Simulation summary

crystal  system  method  remark  mean absolute ⁶⁷Zn NQCC (C_Q) across 22 sites where that atom is Zn [MHz]  unsigned ⁶⁷Zn QCC (C_Q), min. over 22 Zn sites [MHz]  unsigned ⁶⁷Zn QCC (C_Q), max. over 22 Zn sites [MHz]  ⁶⁷Zn NQCC (C_Q) magnitude scatter (1σ, N = 22 Zn sites) [MHz]  mean abs(C_Q) of ⁶⁷Zn over 19 sites coordinated by 3 O and 1 H [MHz]  mean abs(C_Q) of ⁶⁷Zn over 3 sites coordinated by 4 O and 1 H [MHz]
amorphous ternary oxide containing indium and zinc in a mole ratio of 1 to 5  nearest metal to an H on metal at interstitial H (charge -1)  DFT-r2SCAN  such values missed their lab check; a learned potential made the glass; some sites aren't minima in HSE06; some sites include a lasting rearrangement of the glass; most sites probably have a lower form  19.5  7.9  30.7  6.7  18.7  25.1